Task: estimate the r²SCAN + SOC result for electrons in Sr2Ca3Sb4 (space group P21/c) (remark: The undoped crystal's own electrons and holes change the coefficient by 10 μV/K or more up to 10¹⁸ per cm³ at 300 K, up to 10²⁰ at 600 K and up to 10²⁰ at 900 K, and the second set's often at heavier doping and lower temperature too. Those values hang on the gap, and on giving electrons and holes the same relaxation time. r2SCAN usually makes a gap too narrow. HSE06 gives these bands a gap of 0.52 eV).
Answer: S at carrier concentration 1e+18 cm⁻³ and T = 900 K -94 μV K⁻¹, S at carrier concentration 1e+19 cm⁻³ and T = 900 K -106 μV K⁻¹, S at carrier concentration 1e+20 cm⁻³ and T = 900 K -190 μV K⁻¹ and S at carrier concentration 1e+21 cm⁻³ and T = 900 K -145 μV K⁻¹

Task: estimate the HSE06 + SOC result for electrons in Cu3VSeS3 (space group R3m).
Answer: S at carrier concentration 1e+18 cm⁻³ and T = 900 K -824 μV K⁻¹, S at carrier concentration 1e+19 cm⁻³ and T = 900 K -626 μV K⁻¹, S at carrier concentration 1e+20 cm⁻³ and T = 900 K -428 μV K⁻¹ and S at carrier concentration 1e+21 cm⁻³ and T = 900 K -234 μV K⁻¹

Task: estimate the r²SCAN + SOC result for positive charge carriers (holes) in Ba-Pb compound BaPb (space group Cmcm) (remark: The undoped crystal's own electrons and holes change the coefficient by 10 μV/K or more up to 10²¹ per cm³ at 300 K, up to 10²¹ at 600 K and up to 10²¹ at 900 K, and the second set's often at heavier doping and lower temperature too. Those values, of which some even have their sign reversed, hang on the overlap, and on giving electrons and holes the same relaxation time. r2SCAN can close a real gap. HSE06 gives these bands no gap).
Answer: S at carrier concentration 1e+18 cm⁻³ and T = 900 K -23 μV K⁻¹, S at carrier concentration 1e+19 cm⁻³ and T = 900 K -23 μV K⁻¹, S at carrier concentration 1e+20 cm⁻³ and T = 900 K -22 μV K⁻¹ and S at carrier concentration 1e+21 cm⁻³ and T = 900 K -6 μV K⁻¹

Task: estimate the r²SCAN + SOC result for electron transport in Sr-Mg-Sn compound SrMgSn (space group Pnma) (remark: The undoped crystal's own electrons and holes change the coefficient by 10 μV/K or more up to 10²⁰ per cm³ at 300 K, up to 10²⁰ at 600 K and up to 10²⁰ at 900 K, and the second set's often at heavier doping and lower temperature too. Those values hang on the overlap, and on giving electrons and holes the same relaxation time. r2SCAN can close a real gap. HSE06 gives these bands no gap).
Answer: S at carrier concentration 1e+18 cm⁻³ and T = 900 K -47 μV K⁻¹, S at carrier concentration 1e+19 cm⁻³ and T = 900 K -54 μV K⁻¹, S at carrier concentration 1e+20 cm⁻³ and T = 900 K -115 μV K⁻¹ and S at carrier concentration 1e+21 cm⁻³ and T = 900 K -109 μV K⁻¹

Task: estimate the r²SCAN + SOC result for electron transport in ZrC₅H₅Br₃ (space group P1̄) (remark: The electrons are so heavy that they may hop rather than move in bands, which the calculation assumes).
Answer: S at carrier concentration 1e+18 cm⁻³ and T = 900 K -790 μV K⁻¹, S at carrier concentration 1e+19 cm⁻³ and T = 900 K -592 μV K⁻¹, S at carrier concentration 1e+20 cm⁻³ and T = 900 K -392 μV K⁻¹ and S at carrier concentration 1e+21 cm⁻³ and T = 900 K -187 μV K⁻¹

Q: What does HSE06 + SOC give for holes in Ca2Hf7O16 (space group R-3)?
A: The S at carrier concentration 1e+18 cm⁻³ and T = 900 K is 769 μV K⁻¹, the S at carrier concentration 1e+19 cm⁻³ and T = 900 K is 571 μV K⁻¹, the S at carrier concentration 1e+20 cm⁻³ and T = 900 K is 373 μV K⁻¹ and the S at carrier concentration 1e+21 cm⁻³ and T = 900 K is 178 μV K⁻¹.

Task: estimate the HSE06 + SOC result for electron transport in Sb₄Te₃Se₃ (space group Cm).
Answer: S at carrier concentration 1e+18 cm⁻³ and T = 900 K 9 μV K⁻¹, S at carrier concentration 1e+19 cm⁻³ and T = 900 K -108 μV K⁻¹ and S at carrier concentration 1e+20 cm⁻³ and T = 900 K -140 μV K⁻¹

Q: What does HSE06 + SOC give for holes in CdZn3O4 (space group Pmn21)?
A: The S at carrier concentration 1e+18 cm⁻³ and T = 900 K is 791 μV K⁻¹, the S at carrier concentration 1e+19 cm⁻³ and T = 900 K is 593 μV K⁻¹, the S at carrier concentration 1e+20 cm⁻³ and T = 900 K is 396 μV K⁻¹ and the S at carrier concentration 1e+21 cm⁻³ and T = 900 K is 208 μV K⁻¹.

Q: What does r²SCAN + SOC give for holes in Hg4TeSe2S (space group I-42m) (remark: The undoped crystal's own electrons and holes change the coefficient by 10 μV/K or more up to 10¹⁹ per cm³ at 300 K, up to 10²⁰ at 600 K and up to 10²⁰ at 900 K, and the second set's often at heavier doping and lower temperature too. Those values, of which some even have their sign reversed, hang on the gap, and on giving electrons and holes the same relaxation time. r2SCAN usually makes a gap too narrow. HSE06 gives these bands a gap of 0.03 eV)?
A: The S at carrier concentration 1e+18 cm⁻³ and T = 900 K is -42 μV K⁻¹, the S at carrier concentration 1e+19 cm⁻³ and T = 900 K is -16 μV K⁻¹, the S at carrier concentration 1e+20 cm⁻³ and T = 900 K is 166 μV K⁻¹ and the S at carrier concentration 1e+21 cm⁻³ and T = 900 K is 120 μV K⁻¹.

Task: estimate the r²SCAN + SOC result for electron transport in Ba₂InO₃Cl (space group P4/nmm).
Answer: S at carrier concentration 1e+18 cm⁻³ and T = 900 K -537 μV K⁻¹, S at carrier concentration 1e+19 cm⁻³ and T = 900 K -342 μV K⁻¹ and S at carrier concentration 1e+20 cm⁻³ and T = 900 K -166 μV K⁻¹

Task: estimate the HSE06 result for holes in BiSb7Te12 (space group C2/m).
Answer: S at carrier concentration 1e+18 cm⁻³ and T = 900 K 59 μV K⁻¹, S at carrier concentration 1e+19 cm⁻³ and T = 900 K 357 μV K⁻¹, S at carrier concentration 1e+20 cm⁻³ and T = 900 K 227 μV K⁻¹ and S at carrier concentration 1e+21 cm⁻³ and T = 900 K 84 μV K⁻¹

Task: estimate the HSE06 + SOC result for positive charge carriers (holes) in α-BiB₃O₆.
Answer: S at carrier concentration 1e+18 cm⁻³ and T = 900 K 755 μV K⁻¹, S at carrier concentration 1e+19 cm⁻³ and T = 900 K 557 μV K⁻¹, S at carrier concentration 1e+20 cm⁻³ and T = 900 K 359 μV K⁻¹ and S at carrier concentration 1e+21 cm⁻³ and T = 900 K 170 μV K⁻¹

Q: What does r²SCAN + SOC give for electrons in YPSe4 (space group P-1)?
A: The S at carrier concentration 1e+18 cm⁻³ and T = 900 K is -672 μV K⁻¹, the S at carrier concentration 1e+19 cm⁻³ and T = 900 K is -475 μV K⁻¹, the S at carrier concentration 1e+20 cm⁻³ and T = 900 K is -280 μV K⁻¹ and the S at carrier concentration 1e+21 cm⁻³ and T = 900 K is -108 μV K⁻¹.

Task: estimate the r²SCAN + SOC result for holes in SrSnS2 (space group Cm) (remark: The undoped crystal's own electrons and holes change the coefficient by 10 μV/K or more up to 10¹⁸ per cm³ at 900 K, and the second set's often at heavier doping and lower temperature too. Those values hang on the gap, and on giving electrons and holes the same relaxation time. r2SCAN usually makes a gap too narrow. HSE06 gives these bands a gap of 0.82 eV).
Answer: S at carrier concentration 1e+18 cm⁻³ and T = 900 K 283 μV K⁻¹, S at carrier concentration 1e+19 cm⁻³ and T = 900 K 322 μV K⁻¹, S at carrier concentration 1e+20 cm⁻³ and T = 900 K 167 μV K⁻¹ and S at carrier concentration 1e+21 cm⁻³ and T = 900 K 87 μV K⁻¹

Task: estimate the HSE06 + SOC result for positive charge carriers (holes) in GeIr₂Se₅ (space group P2/m).
Answer: S at carrier concentration 1e+18 cm⁻³ and T = 900 K 723 μV K⁻¹, S at carrier concentration 1e+19 cm⁻³ and T = 900 K 561 μV K⁻¹, S at carrier concentration 1e+20 cm⁻³ and T = 900 K 364 μV K⁻¹ and S at carrier concentration 1e+21 cm⁻³ and T = 900 K 170 μV K⁻¹

Q: What does r²SCAN + SOC give for electron transport in rocksalt RbF (space group Fm3̄m)?
A: The S at carrier concentration 1e+18 cm⁻³ and T = 900 K is -542 μV K⁻¹, the S at carrier concentration 1e+19 cm⁻³ and T = 900 K is -345 μV K⁻¹ and the S at carrier concentration 1e+20 cm⁻³ and T = 900 K is -162 μV K⁻¹.

Task: estimate the HSE06 + SOC result for holes in Cu2BeSnSe4 (space group I-4).
Answer: S at carrier concentration 1e+18 cm⁻³ and T = 900 K 691 μV K⁻¹, S at carrier concentration 1e+19 cm⁻³ and T = 900 K 505 μV K⁻¹, S at carrier concentration 1e+20 cm⁻³ and T = 900 K 312 μV K⁻¹ and S at carrier concentration 1e+21 cm⁻³ and T = 900 K 147 μV K⁻¹

Task: estimate the HSE06 + SOC result for electron transport in Hg₂GeO₄ (space group Fddd).
Answer: S at carrier concentration 1e+18 cm⁻³ and T = 900 K -522 μV K⁻¹, S at carrier concentration 1e+19 cm⁻³ and T = 900 K -326 μV K⁻¹ and S at carrier concentration 1e+20 cm⁻³ and T = 900 K -146 μV K⁻¹

Task: estimate the r²SCAN + SOC result for holes in VOF3 (space group P21/c) (remark: The holes are so heavy that they may hop rather than move in bands, which the calculation assumes).
Answer: S at carrier concentration 1e+18 cm⁻³ and T = 900 K 902 μV K⁻¹, S at carrier concentration 1e+19 cm⁻³ and T = 900 K 704 μV K⁻¹, S at carrier concentration 1e+20 cm⁻³ and T = 900 K 505 μV K⁻¹ and S at carrier concentration 1e+21 cm⁻³ and T = 900 K 307 μV K⁻¹

Q: What does r²SCAN + SOC give for electron transport in calcium copper zinc arsenide (Ca₃Cu₂Zn₂As₄) (space group P3̄m1) (remark: The undoped crystal's own electrons and holes change the coefficient by 10 μV/K or more up to 10¹⁸ per cm³ at 300 K, up to 10¹⁹ at 600 K and up to 10²⁰ at 900 K, and the second set's often at heavier doping and lower temperature too. Those values, of which some even have their sign reversed, hang on the gap, and on giving electrons and holes the same relaxation time. r2SCAN usually makes a gap too narrow. HSE06 gives these bands a gap of 0.61 eV)?
A: The S at carrier concentration 1e+18 cm⁻³ and T = 900 K is 22 μV K⁻¹, the S at carrier concentration 1e+19 cm⁻³ and T = 900 K is -28 μV K⁻¹, the S at carrier concentration 1e+20 cm⁻³ and T = 900 K is -234 μV K⁻¹ and the S at carrier concentration 1e+21 cm⁻³ and T = 900 K is -145 μV K⁻¹.

Q: What does r²SCAN + SOC give for electrons in Li2CrO4 (space group R-3) (remark: The electrons are so heavy that they may hop rather than move in bands, which the calculation assumes)?
A: The S at carrier concentration 1e+18 cm⁻³ and T = 900 K is -886 μV K⁻¹, the S at carrier concentration 1e+19 cm⁻³ and T = 900 K is -688 μV K⁻¹, the S at carrier concentration 1e+20 cm⁻³ and T = 900 K is -490 μV K⁻¹ and the S at carrier concentration 1e+21 cm⁻³ and T = 900 K is -290 μV K⁻¹.

Task: estimate the HSE06 + SOC result for positive charge carriers (holes) in strontium tantalum oxide (SrTa₂O₆) (space group P3̄1m).
Answer: S at carrier concentration 1e+18 cm⁻³ and T = 900 K 854 μV K⁻¹, S at carrier concentration 1e+19 cm⁻³ and T = 900 K 656 μV K⁻¹, S at carrier concentration 1e+20 cm⁻³ and T = 900 K 458 μV K⁻¹ and S at carrier concentration 1e+21 cm⁻³ and T = 900 K 261 μV K⁻¹

Q: What does r²SCAN + SOC give for holes in HfCuGe (space group I4/mmm) (remark: The undoped crystal's own electrons and holes change the coefficient by 10 μV/K or more up to 10²¹ per cm³ at 300 K, up to 10²¹ at 600 K and up to 10²¹ at 900 K, and the second set's often at heavier doping and lower temperature too. Those values hang on the overlap, and on giving electrons and holes the same relaxation time. HSE06 gives these bands no gap)?
A: The S at carrier concentration 1e+18 cm⁻³ and T = 900 K is 1 μV K⁻¹, the S at carrier concentration 1e+19 cm⁻³ and T = 900 K is 1 μV K⁻¹, the S at carrier concentration 1e+20 cm⁻³ and T = 900 K is 1 μV K⁻¹ and the S at carrier concentration 1e+21 cm⁻³ and T = 900 K is 2 μV K⁻¹.

Q: What does r²SCAN + SOC give for positive charge carriers (holes) in sodium barium iridium hydride (NaBaIrH₆) (space group F4̄3m) (remark: The holes are so heavy that they may hop rather than move in bands, which the calculation assumes)?
A: The S at carrier concentration 1e+18 cm⁻³ and T = 900 K is 834 μV K⁻¹, the S at carrier concentration 1e+19 cm⁻³ and T = 900 K is 636 μV K⁻¹, the S at carrier concentration 1e+20 cm⁻³ and T = 900 K is 437 μV K⁻¹ and the S at carrier concentration 1e+21 cm⁻³ and T = 900 K is 234 μV K⁻¹.